DFT results

According to DFT-r2SCAN, orthorhombic tantalum vanadium nitride (TaV3N4) in Cmm2 has a formation energy of -1.33 eV per atom.
At the MACE-MPA-0 (machine-learned potential) level, orthorhombic magnesium zinc oxide (Mg2ZnO3) in Immm shows a formation energy of -2.37 eV per atom.
According to DFT (LDA), Sr2ZrAlO6 in Fm-3m has a formation energy of -3.34 eV per atom.
According to DFT-r2SCAN, orthorhombic Ca4NSbTe in Cmcm has a formation energy of -1.45 eV per atom.